Simulation summary

r2SCAN meta-GGA run on NaGaSi7 in C2/m finished: computed minimum vertical gap between the valence and conduction bands = 0.47 eV
r²SCANh run on Zr2TiN4 in I-42d finished: computed bandgap = 1.25 eV
r²SCAN, of the electrons alone, at long wavelengths run on SrSi(BO₃)₂ in No. 148 finished: optical anisotropy Δn = 0.082, refractive index = 1.708
r2SCAN meta-GGA run on K7GaAs2 in C2/m finished: formation enthalpy = -0.34 eV atom⁻¹